compound & symmetry & method & remark & electron effective mass [electron masses] \\
\hline
Ca4BiTe2I & I4/mmm & DFT-r2SCAN & doubtful & 0.36 \\
HfPt2O6 & P-31m & BLYP & - & 0.59 \\
RbPbSbBr$_{6}$ & No. 149 & DFT (LDA) & doubtful: it relaxed to a cell whose proportions differ from the given one's by over 8% & 0.46 \\
aluminum orthovanadate & No. 216 & DFT-PBEsol & - & 3.31 \\
LiZrRuBi & No. 216 & DFT-r2SCAN & - & 0.34 \\
BaSrSi$_{4}$ & No. 216 & r2SCAN+D3(BJ) & - & 0.16 \\
Cd3Mg5S6Se2 & P3m1 & DFT-PBEsol & - & 0.20 \\
Cs$_{2}$La$_{2}$ZnCdS$_{6}$ & No. 38 & WC & - & 0.36 \\